{"compound": "cubic boron nitride", "system": "silicon-vacancy pair (SiB–VN), charge -1, spin 1/2, about C1 symmetry, nucleus: B with 3 N at 1.54 to 1.61 Å and 1 Si at 2.02 Å, 2.7 Å from the atom with the most spin", "method": "r2SCAN on HSE06 geometries", "nuclear quadrupole coupling constant of ¹¹B [MHz]": -2.07, "spin-up minus spin-down electron count in the atom's Voronoi cell [electrons]": 0.092}